compound; case; method; remark; ETS relative to the gas-phase reactant [eV]
surface reaction HCOOH_ads → COOH_ads + H_ads on Mo(110) with 6.2 × 10¹⁴ cm⁻² of preadsorbed O; slab cell with a surface area of 1.12 nm²; RPBE//rev-vdW-DF2; "the barrier may be too high, as the path starts above the reactants' lowest state; the layer rearranges into a higher form than its reference, and a lower one may exist; any barrier to entering the layer is left out"; 0.17
reaction Ru(PhEt)(chd)* → Ru(cyclo[CH2CHCHCHCHCH])(PhEt)* + H* on Ru(0001) precovered with 10.1 H per nm²; 1.59 nm² cell, PhEt: ethylbenzene, chd: 1,3-cyclohexadiene; optB88-vdW//rev-vdW-DF2; "the same calculation in rev-vdW-DF2 missed its lab check on clean surfaces' barriers; the search may have missed a lower arrangement of the layer; any barrier to entering the layer is left out"; -0.47